First-principles data

AgAlSe₂ (silver aluminium diselenide) (No. 84) by DFT (r2SCAN) → bulk modulus B 11 GPa
Zr-Sc-Ti-Sn compound ZrSc₂Ti₃Sn₃ (No. 38) by DFT (PBEsol) → bulk modulus B 101 GPa
CaRuCuSi2 (I-4m2) by PET-OMat-S (machine-learned potential) → bulk modulus B 104 GPa
barium lead sulfide BaPb₃S₄ (No. 65) by PET-OMat-S (machine-learned potential) → bulk modulus B 51 GPa
Sc₆MnTeSe (No. 189) by MACE-MPA-0 (machine-learned potential) → bulk modulus B 60 GPa
MnB (manganese monoboride) (No. 141) by DFT (PBEsol) → bulk modulus B 266 GPa
Sr₂TeCl₂ (No. 166) by r2SCAN+D3(BJ) → bulk modulus B 19 GPa
scandium cobalt silicide Sc₃Co₄Si₄ (No. 71) by PET-OMat-S (machine-learned potential) → bulk modulus B 146 GPa